When ScVO4 in P2/c is calculated with DFT-PBEsol, the CBM effective mass is 3.00 mₑ.